Calculations on an In atom (neighbours O at 2.12, 2.19, 2.20, 2.21 and 2.26 Å; H at 2.06 Å; nearest metal In at 3.22 Å; 2.06 Å from the defect) at interstitial H (charge -1; as H on metal; nearest metals In at 2.1 Å, In at 2.1 Å, Zn at 2.7 Å, Ga at 2.7 Å and In at 2.7 Å) in a-InGaZnO₄ with DFT-r2SCAN (remark: such values missed their lab check, which had only other elements; a learned potential made the glass; usually not the lowest form at this charge; the sign means little, as η is near 1) yield a quadrupole coupling C_Q of ¹¹⁵In of 136 MHz and a field-gradient asymmetry η of 0.98.